According to MACE-MPA-0 (machine-learned potential), RuFe2ZnC (P4/mmm) has a G_H of 93.86 GPa, a polycrystalline Young's modulus (Hill) of 241.5 GPa, an elastic stiffness coefficient c11 of 322.1 GPa, an elastic stiffness coefficient c12 of 120.0 GPa, an elastic stiffness coefficient c13 of 104.9 GPa and an elastic stiffness coefficient c33 of 396.4 GPa.
At the PET-OMat-S (machine-learned potential) level, trigonal Fe5S6 (P-31c) shows a G_H of 27.54 GPa, a polycrystalline Young's modulus (Hill) of 75.50 GPa, an elastic stiffness coefficient c11 of 157.7 GPa, an elastic stiffness coefficient c12 of 127.7 GPa, an elastic stiffness coefficient c13 of 56.98 GPa and an elastic stiffness coefficient c33 of 117.8 GPa.
At the rigid-ion Morse (force field) level, rhombohedral ZrGeO4 (R-3m) shows a G_H of 81.42 GPa, a polycrystalline Young's modulus (Hill) of 222.9 GPa, an elastic stiffness coefficient c11 of 376.9 GPa, an elastic stiffness coefficient c12 of 206.1 GPa, an elastic stiffness coefficient c13 of 248.0 GPa and an elastic stiffness coefficient c33 of 413.1 GPa.
According to MACE-MPA-0 (machine-learned potential), tetragonal La2CoNiC (P4/mmm) has a G_H of 23.53 GPa, a polycrystalline Young's modulus (Hill) of 65.00 GPa, an elastic stiffness coefficient c11 of 153.4 GPa, an elastic stiffness coefficient c12 of 66.91 GPa, an elastic stiffness coefficient c13 of 33.85 GPa and an elastic stiffness coefficient c33 of 250.3 GPa.